[PBEsol on HSE06 geometries] wurtzite GaN (space group P63mc), vacancy of Ga next to interstitial H, charge +1, spin 3/2, about Cs symmetry, nucleus: Ga with 4 N at 1.93 to 1.95 Å, 1.94 Å from the atom with the most spin, mean of 2 alike (remark: a state with opposed spins is lower; the ground state is unsure; the isotropic part lacks core polarization): A_iso(⁶⁹Ga) = -28.0 MHz, ⁶⁹Ga anisotropic hyperfine parameter b (A∥ = a + 2b) = -0.55 MHz